{"compound": "ferroelectric Pca2_1 Hf₀.₅Zr₀.₅O₂(001) film sandwiched between W(110) electrodes under short-circuit conditions", "system": "single-domain ordered alloy film of 8 cation planes, atomically sharp contacts to bcc tungsten strained to match it, P with respect to cubic fluorite, 1/2 additional oxygen per outermost cation at the upper contact, polarized toward the lower contact", "method": "r2SCAN+rVV10", "remark": "not checked against measurements", "shift of the top interface's electron barrier from the stoichiometric interface's [eV]": 0.08}